Computed values

formula & system & theory & remark & segregation energy from its most stable site in bulk Mo (negative if bound) [eV] \\
\hline
interstitial O at the asymmetric 33.6° grain boundary (-2 -13 5)/(-3 -3 2) (Σ33) in bcc Mo & site ranked 47 of 90 from the most stable by a learned potential, 0.72 solute atoms per nm² & DFT (r2SCAN) & not checked against measurements & -1.07 \\